First-principles data

| compound | system | method | computed smallest direct gap [eV] |
|---|---|---|---|
| PtSe4Sn | freestanding sheet, uniaxial strain of +1.2% in the sheet plane, transverse to the shortest primitive vector | PBE0@PBE | 2.431 |